crystal	theory	remark	migration barrier of the pair of substitutional Fe and a vacancy on Cu sites [eV]
Fe diffusion in bulk Cu	PBEsol	the same calculation in r2SCAN missed its lab check	0.92